First-principles data

| Crystal | Symmetry | Method | Atomic volume [A^3/atom] |
|---|---|---|---|
| Ca2HgF6 | P-3m1 | r2SCAN+rVV10 | 13.5 |